Pd4ScAs2 (P42/mnm), (0 0 1)-oriented surface, t_film = 10.0 Å
functional: rMS-RPBEl
remark: doubtful: it includes the strain energy of another functional's geometry
surface energy σ: 1.16 J/m²

Pd2Si (P4/nmm), (1 0 0)-oriented surface, t_film = 7.4 Å
functional: DFT (PBEsol)
surface energy σ: 1.51 J/m²

Zn2Hg2MgTe5 (R3m), (11-20)-oriented surface, t_film = 8.9 Å
functional: DFT (PBEsol)
surface energy σ: 0.24 J/m²

Pb2Pt (I4/mcm), (1 0 0)-oriented surface, t_film = 10.5 Å
functional: r2SCAN meta-GGA
surface energy σ: 0.35 J/m²

Zr2W2C3 (R-3m), (11-20) surface, 7.8 Å film
functional: PET-OMat-S (machine-learned potential)
surface energy σ: 2.75 J/m²

TiTa2Ge2 (P4/mbm), (100) surface, 6.7 Å film
functional: r2SCAN+SOC
remark: doubtful: it includes the strain energy of another functional's geometry
surface energy σ: 2.55 J/m²

LaCu2InO4 (P-3m1), (11-20) surface, 7.2 Å film
functional: HSE06 hybrid DFT
surface energy σ: 0.53 J/m²

SnAg4 (I4/m), (1 0 1)-oriented surface, t_film = 3.5 Å
functional: r2SCAN+D3(BJ)+SOC
remark: doubtful: it includes the strain energy of another functional's geometry
surface energy σ: 1.18 J/m²